Simulation summary

At the WC level, In_Si in ZnSiO3 in Pnma, #62 (25% In doping) shows a total magnetic moment per cell of 0.903 μB and a largest atomic spin magnetic moment of 0.227 μB.